First-principles data

Crystal, Symmetry, Theory, Spin magnetic moment of Mo [μ_B]
MoBr3, Pmmn, revPBE+D3, 1.58
δ3-MoN, -, AM05, 0.00
beta-Mo2N, -, DFT (r2SCAN), 0.00
red bronze KMo3O9, -, RPBE, 0.00
GaMo4S8, F-43m, r²SCAN+rVV10, 0.18
MoI2, Cmce, r²SCAN+D4, 0.00
MoF5, C2/m, r²SCANh, 0.48
MoOCl2, C2/m, r²SCAN+D4, 0.34
Mo5Ge3, P6_3/mcm, r²SCAN+D3, 0.06
monoclinic MoO2, -, vdW-DF2, 0.00